tetragonal ordered Sn0.125Ge0.75Si0.125 [I-4], ε_biax = +3% in the (001) plane | HSE | calculated band gap 0.23 eV
CdInGaSnAs4 [I-4] | GW (G₀W₀@r²SCAN) | calculated band gap 0.43 eV
monoclinic Sr3Ca3CoCu2Al3 [Cm], under 2 GPa pressure | HSE | calculated band gap 0.00 eV
TiRhAs [F-43m] | B1WC | calculated band gap 1.76 eV
TiCo2Sn [I4/mmm] | r²SCAN+rVV10 | calculated band gap 0.00 eV
trigonal ordered In0.5Al1.5NAs [P3m1], ε_biax = -1% in the (11-20) plane | vdW-DF2 | calculated band gap 0.00 eV
Cd4HgZnS6 [P3m1] | HSE | calculated band gap 1.66 eV
orthorhombic ordered In0.4Al0.6As0.6P0.4 [Imm2] | EV93 | calculated band gap 1.65 eV
monoclinic ZnInF5 [C2/c] | HSE | calculated band gap 5.60 eV
orthorhombic InGa2Sb2As [Imm2] | HSE | calculated band gap 0.62 eV
orthorhombic IrPtCu2Al4 [Cmm2] | r²SCAN | calculated band gap 0.00 eV
monoclinic ordered PbS0.25Te0.75 [C2/m] | r²SCAN0 | calculated band gap 1.90 eV
cubic Ca2AuGa [Fm-3m] | SCAN | calculated band gap 0.00 eV
CdZn2STeSe [C2] | GLLB-SC | calculated band gap 1.69 eV
orthorhombic Cu2Pt [Cmcm] | BEEF-vdW | calculated band gap 0.00 eV
monoclinic Mg3Nb2O8 [C2/m], uniaxial [001] strain of -1.5% | HSE | calculated band gap 6.11 eV